{"compound": "gaseous PGMEA", "system": "name: 1-methoxy-2-propyl acetate", "method": "r2SCAN-D4//ωB97X-D3(BJ)", "remark": "not checked against measurements; not a one-electron transition, so may not be a spectrum's first strong band; the ion is at best metastable", "VDE (fragmented anion, loosely held together) [eV]": 3.25}
{"compound": "gaseous OsOCl2", "system": "name: dichlorooxoosmium", "method": "ωB97M-V//ωB97X-D3(BJ)", "remark": "not checked against measurements; spin-contaminated", "vertical detachment energy of the anion [eV]": 2.68}
{"compound": "gaseous Ru(PF3)2", "system": "name: bis(trifluorophosphine)ruthenium", "method": "B2GP-PLYP-D3(BJ)//ωB97X-D3(BJ)", "remark": "not checked against measurements", "vertical detachment energy of the anion [eV]": 2.99}
{"compound": "gaseous V(SiH3)3", "system": "name: tris(silyl)vanadium", "method": "ωB97M-V//ωB97X-D3(BJ)", "remark": "not checked against measurements; spin-contaminated", "vertical detachment energy of the anion [eV]": 3.39}
{"compound": "gaseous FeH2(CO)4", "system": "name: tetracarbonyldihydridoiron", "method": "PBE0-D3(BJ)//ωB97X-D3(BJ)", "remark": "not checked against measurements; the double hybrid and the other functionals disagree", "vertical detachment energy (VDE) of the structurally rearranged anion [eV]": 2.84}
{"compound": "gaseous ReI5", "system": "name: rhenium pentaiodide", "method": "B2GP-PLYP-D3(BJ)//ωB97X-D3(BJ)", "remark": "not checked against measurements; includes a large, rough spin-orbit shift; spin-contaminated; probably a little low, as the bonds to iodine come out too short", "vertical detachment energy of the anion [eV]": 3.72}
{"compound": "gaseous CoCp(CO)(PH3)", "system": "name: carbonyl(cyclopentadienyl)(phosphine)cobalt", "method": "r2SCAN-D4//ωB97X-D3(BJ)", "remark": "not checked against measurements", "vertical detachment energy of the anion [eV]": 0.88}
{"compound": "gaseous ZrI3", "system": "name: zirconium triiodide", "method": "PBE0-D3(BJ)//ωB97X-D3(BJ)", "remark": "not checked against measurements; a ground state's spin is unsure; probably a little low, as the bonds to iodine come out too short", "vertical detachment energy of the anion [eV]": 1.92}
{"compound": "gaseous P(SH)", "system": "name: (sulfanyl)phosphorus", "method": "PBE0-D3(BJ)//ωB97X-D3(BJ)", "remark": "not checked against measurements", "vertical detachment energy of the anion [eV]": 1.32}
{"compound": "gaseous SeOCl", "system": "name: chlorooxoselenium", "method": "CCSD(T)//ωB97X-D3(BJ)", "remark": "not checked against measurements; a ground state's spin is unsure", "vertical detachment energy of the anion [eV]": 4.32}
{"compound": "gaseous Mn(CO)4", "system": "name: tetracarbonylmanganese", "method": "B2GP-PLYP-D3(BJ)//ωB97X-D3(BJ)", "remark": "not checked against measurements; the double hybrid and the other functionals disagree; spin-contaminated", "vertical detachment energy of the anion [eV]": 3.63}
{"compound": "gaseous CoFCl2", "system": "name: dichlorofluorocobalt", "method": "r2SCAN-D4//ωB97X-D3(BJ)", "remark": "not checked against measurements; not a one-electron transition, so may not be a spectrum's first strong band", "vertical detachment energy of the anion [eV]": 4.02}
{"compound": "gaseous Re(NMe2)", "system": "name: (dimethylamido)rhenium", "method": "CCSD(T)//ωB97X-D3(BJ)", "remark": "not checked against measurements; includes a large, rough spin-orbit shift", "vertical detachment energy of the anion [eV]": 0.80}
{"compound": "gaseous WF(OH)", "system": "name: fluoro(hydroxo)tungsten", "method": "r2SCAN-D4//ωB97X-D3(BJ)", "remark": "not checked against measurements", "vertical detachment energy of the anion [eV]": 1.13}
{"compound": "gaseous TaHF2", "system": "name: difluorohydridotantalum", "method": "CCSD(T)//ωB97X-D3(BJ)", "remark": "not checked against measurements", "vertical detachment energy of the anion [eV]": 1.00}
{"compound": "gaseous C2F5CH=CH2", "system": "name: 3,3,4,4,4-pentafluoro-1-butene", "method": "B2GP-PLYP-D3(BJ)//ωB97X-D3(BJ)", "remark": "not checked against measurements; the ion is at best metastable", "VDE of the anion (substantial bond elongation) [eV]": 1.99}